Relaxed structures from a DFT study of these cases:
- the Mg-P pair (Mg on Cu's site and P on Cu's site) in Cu (Fm-3m); 108-site supercell
- Mg on Cu's site in Cu (Fm-3m); 108-site supercell
- P on Cu's site in Cu (Fm-3m); 108-site supercell

They can include metastable forms, forms that only their symmetry keeps from distorting, and reference structures, such as a clean host or a free molecule. Many lattices were held, and may come from another functional. Learned potentials proposed many of the starting structures, and made any amorphous part.

A supercell with Mg in place of Cu and P in place of Cu (106 Cu, 1 Mg and 1 P atoms), relaxed in r2SCAN:
108
Lattice="0 0 10.7158 10.7158 0 0 0 10.7158 0" pbc="T T T"
Cu 3.582 0.011 0
Mg 7.137 0.007 0
Cu 10.707 0.006 0
Cu 1.79 1.787 0
Cu 5.321 1.823 0
Cu 8.966 1.851 0
Cu 0.027 3.591 0
Cu 3.556 3.588 0
Cu 7.133 3.561 0
Cu 8.924 5.328 0
Cu 1.78 5.364 0
Cu 5.357 5.354 0
Cu 0.008 7.136 0
Cu 3.553 7.117 0
Cu 7.138 7.153 0
P 9.022 8.838 0
Cu 1.816 8.935 0
Cu 5.293 8.893 0
Cu 1.788 0.004 1.788
Cu 8.966 0.012 1.832
Cu 0.014 1.795 1.794
Cu 3.568 1.792 1.795
Cu 7.149 1.818 1.823
Cu 1.792 3.576 1.792
Cu 5.352 3.575 1.795
Cu 8.939 3.585 1.806
Cu 0.006 5.36 1.793
Cu 3.568 5.352 1.792
Cu 7.14 5.356 1.788
Cu 1.784 7.138 1.793
Cu 5.349 7.13 1.794
Cu 8.93 7.133 1.802
Cu 0.01 8.929 1.802
Cu 3.559 8.921 1.806
Cu 7.132 8.894 1.832
Cu 5.326 10.711 1.823
Cu 0.021 0.006 3.588
Cu 3.561 0.002 3.589
Cu 7.143 0 3.564
Cu 1.794 1.795 3.578
Cu 5.353 1.791 3.58
Cu 8.941 1.799 3.585
Cu 0.011 3.577 3.578
Cu 3.572 3.572 3.577
Cu 7.142 3.583 3.589
Cu 5.349 5.35 3.578
Cu 1.79 5.354 3.577
Cu 8.934 5.358 3.578
Cu 0.005 7.139 3.578
Cu 3.567 7.133 3.578
Cu 7.138 7.123 3.588
Cu 1.786 8.926 3.578
Cu 5.345 8.918 3.585
Cu 8.933 8.927 3.612
Cu 1.794 0.005 5.358
Cu 5.357 0.002 5.358
Cu 8.932 0.016 5.358
Cu 0.013 1.797 5.358
Cu 3.574 1.792 5.358
Cu 7.142 1.786 5.358
Cu 1.795 3.574 5.358
Cu 5.352 3.57 5.358
Cu 8.937 3.578 5.358
Cu 3.569 5.349 5.358
Cu 7.138 5.35 5.358
Cu 0.008 5.354 5.358
Cu 1.789 7.136 5.358
Cu 5.347 7.13 5.358
Cu 8.931 7.128 5.358
Cu 0.015 8.929 5.358
Cu 3.566 8.923 5.358
Cu 7.128 8.928 5.358
Cu 0.021 0.006 7.128
Cu 3.561 0.002 7.126
Cu 1.794 1.795 7.138
Cu 5.353 1.791 7.135
Cu 8.941 1.799 7.13
Cu 0.011 3.577 7.138
Cu 3.572 3.572 7.139
Cu 7.142 3.583 7.126
Cu 5.349 5.35 7.138
Cu 1.79 5.354 7.139
Cu 8.934 5.358 7.138
Cu 0.005 7.139 7.138
Cu 3.567 7.133 7.138
Cu 7.138 7.123 7.128
Cu 1.786 8.926 7.138
Cu 5.345 8.918 7.13
Cu 8.933 8.927 7.104
Cu 7.143 0 7.152
Cu 1.788 0.004 8.928
Cu 8.966 0.012 8.883
Cu 0.014 1.795 8.922
Cu 3.568 1.792 8.921
Cu 7.149 1.818 8.893
Cu 1.792 3.576 8.924
Cu 5.352 3.575 8.921
Cu 8.939 3.585 8.91
Cu 0.006 5.36 8.923
Cu 3.568 5.352 8.924
Cu 7.14 5.356 8.928
Cu 1.784 7.138 8.923
Cu 5.349 7.13 8.922
Cu 8.93 7.133 8.914
Cu 0.01 8.929 8.914
Cu 3.559 8.921 8.91
Cu 7.132 8.894 8.883
Cu 5.326 10.711 8.893

A supercell with Mg in place of Cu and P in place of Cu (106 Cu, 1 Mg and 1 P atoms), relaxed in r2SCAN:
108
Lattice="0 0 10.7158 10.7158 0 0 0 10.7158 0" pbc="T T T"
P 3.596 0 0
Mg 7.174 0 0
Cu 10.674 0 0
Cu 1.786 1.786 0
Cu 5.318 1.824 0
Cu 8.969 1.839 0
Cu 0.017 3.588 0
Cu 3.557 3.615 0
Cu 7.142 3.563 0
Cu 1.775 5.358 0
Cu 5.37 5.358 0
Cu 8.929 5.358 0
Cu 0.017 7.128 0
Cu 3.557 7.101 0
Cu 7.142 7.153 0
Cu 1.786 8.929 0
Cu 5.318 8.892 0
Cu 8.969 8.877 0
Cu 1.786 0 1.786
Cu 5.318 0 1.824
Cu 8.969 0 1.839
Cu 0.013 1.795 1.795
Cu 3.562 1.8 1.8
Cu 7.14 1.824 1.824
Cu 1.784 3.577 1.793
Cu 5.353 3.582 1.796
Cu 8.937 3.583 1.795
Cu 0.001 5.358 1.793
Cu 3.568 5.358 1.804
Cu 7.149 5.358 1.788
Cu 1.784 7.139 1.793
Cu 5.353 7.133 1.796
Cu 8.937 7.133 1.795
Cu 0.013 8.921 1.795
Cu 3.562 8.915 1.8
Cu 7.14 8.892 1.824
Cu 0.017 0 3.588
Cu 3.557 0 3.615
Cu 7.142 0 3.563
Cu 1.784 1.793 3.577
Cu 5.353 1.796 3.582
Cu 8.937 1.795 3.583
Cu 0 3.578 3.578
Cu 3.569 3.579 3.579
Cu 7.149 3.589 3.589
Cu 1.781 5.358 3.579
Cu 5.36 5.358 3.58
Cu 8.935 5.358 3.578
Cu 0 7.138 3.578
Cu 3.569 7.137 3.579
Cu 7.149 7.127 3.589
Cu 1.784 8.922 3.577
Cu 5.353 8.92 3.582
Cu 8.937 8.92 3.583
Cu 1.775 0 5.358
Cu 5.37 0 5.358
Cu 8.929 0 5.358
Cu 0.001 1.793 5.358
Cu 3.568 1.804 5.358
Cu 7.149 1.788 5.358
Cu 1.781 3.579 5.358
Cu 5.36 3.58 5.358
Cu 8.935 3.578 5.358
Cu 3.57 5.358 5.358
Cu 7.152 5.358 5.358
Cu 10.713 5.358 5.358
Cu 1.781 7.137 5.358
Cu 5.36 7.136 5.358
Cu 8.935 7.137 5.358
Cu 0.001 8.923 5.358
Cu 3.568 8.912 5.358
Cu 7.149 8.928 5.358
Cu 0.017 0 7.128
Cu 3.557 0 7.101
Cu 1.784 1.793 7.139
Cu 5.353 1.796 7.133
Cu 8.937 1.795 7.133
Cu 0 3.578 7.138
Cu 3.569 3.579 7.137
Cu 7.149 3.589 7.127
Cu 1.781 5.358 7.137
Cu 5.36 5.358 7.136
Cu 8.935 5.358 7.137
Cu 0 7.138 7.138
Cu 3.569 7.137 7.137
Cu 7.149 7.127 7.127
Cu 1.784 8.922 7.139
Cu 5.353 8.92 7.133
Cu 8.937 8.92 7.133
Cu 7.142 0 7.153
Cu 1.786 0 8.929
Cu 5.318 0 8.892
Cu 8.969 0 8.877
Cu 0.013 1.795 8.921
Cu 3.562 1.8 8.915
Cu 7.14 1.824 8.892
Cu 1.784 3.577 8.922
Cu 5.353 3.582 8.92
Cu 8.937 3.583 8.92
Cu 0.001 5.358 8.923
Cu 3.568 5.358 8.912
Cu 7.149 5.358 8.928
Cu 1.784 7.139 8.922
Cu 5.353 7.133 8.92
Cu 8.937 7.133 8.92
Cu 0.013 8.921 8.921
Cu 3.562 8.915 8.915
Cu 7.14 8.892 8.892

A supercell with Mg in place of Cu and P in place of Cu (106 Cu, 1 Mg and 1 P atoms), relaxed in r2SCAN:
108
Lattice="0 0 10.7158 10.7158 0 0 0 10.7158 0" pbc="T T T"
Cu 1.79 1.786 0.003
Cu 8.967 1.823 0.036
Cu 0.018 3.59 0.004
Cu 3.559 3.591 0.002
Cu 7.142 3.565 -0.001
Cu 1.79 5.362 0.004
Cu 5.356 5.363 0.002
Cu 8.929 5.362 0.003
Cu 0.019 7.131 0.002
Cu 3.557 7.129 0.002
Cu 7.142 7.156 0.003
Cu 1.791 8.928 0.002
Cu 5.318 8.889 0.002
Cu 3.584 10.714 0.003
Mg 7.137 10.709 0.002
Cu 10.709 10.714 -0.001
Cu 0.024 1.791 1.795
Cu 3.567 1.794 1.793
Cu 7.13 1.824 1.824
Cu 1.792 3.58 1.791
Cu 5.348 3.587 1.792
Cu 8.935 3.596 1.795
Cu 0.008 5.364 1.791
Cu 3.568 5.362 1.79
Cu 7.141 5.364 1.785
Cu 1.79 7.14 1.79
Cu 5.348 7.135 1.792
Cu 8.938 7.139 1.793
Cu 0.015 8.92 1.792
Cu 3.563 8.92 1.792
Cu 7.142 8.891 1.823
Cu 1.792 10.713 1.785
Cu 5.319 10.714 1.823
Cu 8.968 10.702 1.824
Cu 8.936 1.792 3.549
Cu 1.788 1.791 3.575
Cu 5.352 1.793 3.582
Cu 0.006 3.578 3.574
Cu 3.569 3.579 3.574
Cu 7.141 3.59 3.587
Cu 1.789 5.361 3.572
Cu 5.35 5.362 3.573
Cu 8.934 5.36 3.575
Cu 0.007 7.141 3.574
Cu 3.568 7.139 3.572
Cu 7.14 7.129 3.584
Cu 1.79 8.922 3.573
Cu 5.347 8.919 3.577
Cu 8.937 8.924 3.582
Cu 0.018 10.713 3.587
Cu 3.557 10.712 3.584
Cu 7.142 10.714 3.562
Cu 3.567 1.79 5.346
Cu 8.934 7.139 5.346
Cu 0.005 1.79 5.352
Cu 7.142 1.784 5.359
Cu 1.782 3.576 5.357
Cu 5.355 3.579 5.356
Cu 8.934 3.577 5.352
Cu 0.004 5.354 5.357
Cu 3.567 5.359 5.355
Cu 7.141 5.358 5.355
Cu 1.787 7.139 5.355
Cu 5.349 7.138 5.354
Cu 0.007 8.927 5.356
Cu 3.567 8.921 5.354
Cu 7.14 8.93 5.353
Cu 1.786 10.713 5.355
Cu 5.358 10.712 5.353
Cu 8.928 10.714 5.359
Cu 1.814 1.79 7.141
Cu 5.322 1.792 7.134
P 8.937 1.793 7.132
Cu -0.001 3.571 7.142
Cu 3.567 3.587 7.14
Cu 7.142 3.593 7.129
Cu 1.781 5.353 7.141
Cu 5.353 5.358 7.139
Cu 8.934 5.386 7.141
Cu 0.015 7.139 7.14
Cu 3.565 7.137 7.139
Cu 7.131 7.128 7.127
Cu 1.786 8.925 7.139
Cu 5.347 8.919 7.133
Cu 8.936 8.894 7.134
Cu 0.021 10.714 7.129
Cu 3.557 10.703 7.127
Cu 7.135 10.707 7.151
Cu 8.965 0.001 8.889
Cu 0.012 1.792 8.931
Cu 3.563 1.794 8.935
Cu 7.145 1.822 8.889
Cu 1.784 3.577 8.929
Cu 5.354 3.584 8.924
Cu 8.936 3.584 8.931
Cu 0.005 5.356 8.929
Cu 3.567 5.36 8.928
Cu 7.142 5.36 8.934
Cu 1.788 7.138 8.928
Cu 5.347 7.134 8.925
Cu 8.938 7.134 8.935
Cu 0.012 8.926 8.924
Cu 3.562 8.919 8.925
Cu 7.141 8.893 8.893
Cu 1.788 10.714 8.934
Cu 5.321 10.713 8.893
Cu 5.323 1.824 10.714
Cu 8.968 8.895 10.714
